HSE06 gives barium pentatitanate in P21/c (metal: Al, role: anode) an average discharge voltage to a 0.05 V cutoff vs. Al metal of 0.20 V, a gravimetric Al capacity (0.05 V lower cut-off) of 3152 mAh/g and a volumetric change when discharged against aluminum to a 0.05 V cut-off of 153 %.